We ran rev-vdW-DF2 on r2SCAN+rVV10 geometries on the reaction Zn-O + H2O → Zn-OH + H-O of one molecule with one Zn-O bond in ZnSnO3 with an amorphous structure (at one 1.98 Å bond picked for a low product, with the attacked Zn bonded to 5 O, and the leaving O to 2 Zn and 2 Sn at angles of 94°, 102° and 108° to the bond) (remark: barely checked against measurements; a learned potential made the glass; other bonds change too; probably about 0.2 eV too low, to judge by coupled cluster on molecules; the search is unsure in glasses with a metal; the attacked bond doesn't fully break) and found that its transition-state energy (relative to the free gas and the empty glass) is 1.07 eV.
We ran PBE0-D3(BJ) on r2SCAN+rVV10 geometries on the reaction Si-O + H2 → Si-H + H-O of one molecule with one Si-O bond in amorphous SiO2 of low density (lowest found in a search over such bonds) (remark: barely checked against measurements; the glass is a bond-switching model; probably about 0.2 eV too low, to judge by coupled cluster on molecules) and found that its transition-state energy (relative to the free gas and the empty glass) is 1.94 eV.
When the etch step (*Ge)2(*SiCl)SiCl + Cl(g) → (*Ge)(*SiCl)SiCl2 + *Ge• (Cl• breaking the Si-Ge back bond, from the Si side; Ge in place of two of the site's Si neighbours) on Si(100)-(2×1):Cl with one Cl on each dimer atom (periodic surface cell, 1.18 nm² in area) is calculated with HSE06-D3(BJ)//r2SCAN+rVV10 (remark: this method missed its lab check on barriers; semilocal DFT tends to lower or remove radicals' barriers; the saddle covers only part of the step; the saddle may be that of another motion; without the halogen atom's spin-orbit coupling), the transition-state energy (relative to the separated reactants) is -0.17 eV.
When the reaction Si-Si + H2 → Si-H + H-Si of one molecule with one Si-Si bond in amorphous SiOₓ with x = 1.75 (modelled as Si40O70) (at one 2.35 Å bond picked as typical, with the attacked Si bonded to 3 O and 1 Si, and the leaving Si to 3 O and 1 Si at angles of 105°, 112° and 116° to the bond) is calculated with r2SCAN+rVV10 (remark: barely checked against measurements; the glass is a bond-switching model; other bonds change too; probably about 0.2 eV too low, to judge by coupled cluster on molecules), the transition-state energy (relative to the free gas and the empty glass) is 2.70 eV and the activation barrier (from the molecule's lowest state beside the bond) is 2.80 eV.